Calculated properties

| Formula | Space group | Case | Method | Remark | Substitution energy [eV] |
|---|---|---|---|---|---|
| Cu2CaSr2 | P4/mbm | cadmium substituting for calcium (Cd_{Ca}), 1 in 6 | PBEsol | - | -0.26 |
| AuCo2Te4 | I41/amd | bromine substituting for tellurium (Br_{Te}), 1 in 16 | PBEsol | - | 0.37 |
| HfZrCN | P4mm | Nb substituting for Zr (next to 2 C and 4 N), 1 in 12 | PET-OMAD-S (machine-learned potential) | - | 1.31 |
| hexagonal MgB2 | - | germanium substituting for magnesium (Ge_{Mg}), 1 in 8 | LAK | doubtful: it includes the strain energy of another functional's geometry | 2.38 |
| AuPt3Hf4 | Pm | nickel substituting for gold (Ni_{Au}), 1 in 4 | r²SCAN+rVV10 | - | 0.18 |
| Al2CaO4 | P21/m | cadmium substituting for calcium (Cd_{Ca}), 1 in 4 | HSE06 | - | 4.41 |
| Pt3NiAl2 | C2/m | Ir substituting for Pt (next to 6 Al, 2 Ni and 4 Pt), 1 in 18 | optB88-vdW | doubtful: it includes the strain energy of another functional's geometry | 0.43 |
| VLaN2 | P31 | oxygen substituting for nitrogen (O_{N}), 1 in 18 | LDA | doubtful: it includes the strain energy of another functional's geometry | -1.85 |
| Ba4SiCl4 | C2/m | potassium substituting for barium (K_{Ba}) (next to 4 Cl and 2 Si), 1 in 12 | SevenNet-l3i5 (machine-learned potential) | - | 1.05 |
| Pt2SnSSe5 | P3m1 | tellurium substituting for sulfur (Te_{S}), 1 in 4 | r²SCAN+D3(BJ) | - | 0.03 |
| VBaO2H | Pmmm | fluorine substituting for oxygen (F_{O}), 1 in 12 | PBEsol | doubtful | -0.12 |
| In4P2AsSb | Cm | silicon substituting for phosphorus (Si_{P}) (site 3 of 4), 1 in 8 | PBEsol | - | 1.33 |
| AgAuCa2 | Fm-3m | lead substituting for gold (Pb_{Au}), 1 in 8 | r2SCAN | doubtful | 0.15 |
| zinc-blende BeS | - | antimony substituting for sulfur (Sb_{S}), 1 in 27 | HSE06 | doubtful: it includes the strain energy of another functional's geometry | 5.16 |
| Ga3Mg | Pm-3m | silicon substituting for gallium (Si_{Ga}), 1 in 24 | r2SCAN | - | 0.70 |
| Ni7Mn | Fm-3m | iron substituting for manganese (Fe_{Mn}), 1 in 4 | PBEsol | - | 0.01 |
| Al2TaTi | P4/mmm | zinc substituting for aluminum (Zn_{Al}), 1 in 16 | r²SCAN+SOC | - | 0.53 |
| HgCd4S3Te2 | Cm | selenium substituting for tellurium (Se_{Te}) (next to 2 Cd and 2 Hg), 1 in 6 | PET-MAD-S 1.6 (machine-learned potential) | - | -0.32 |
| CoMn3 | Fm-3m | copper substituting for manganese (Cu_{Mn}) (next to 8 Mn), 1 in 24 | r2SCAN | doubtful: it includes the strain energy of another functional's geometry | 8.80 |
| Sc3AlN2 | P63/mmc | B substituting for N, 1 in 16 | r2SCAN | - | 4.86 |
| SnSb3 | R-3m | silicon substituting for antimony (Si_{Sb}), 1 in 24 | MACE-MPA-0 (machine-learned potential) | doubtful | 0.68 |
| GeSb2SeTe3 | Pm | iodine substituting for selenium (I_{Se}) (3-fold site), 1 in 4 | r²SCAN+rVV10 | doubtful | 0.09 |
| AuLaO3 | P21/m | zinc substituting for gold (Zn_{Au}), 1 in 6 | r²SCAN+rVV10 | doubtful: it includes the strain energy of another functional's geometry | -1.13 |
| AgRaLiAs2 | I-4m2 | sulfur substituting for arsenic (S_{As}), 1 in 10 | PBEsol | - | -1.08 |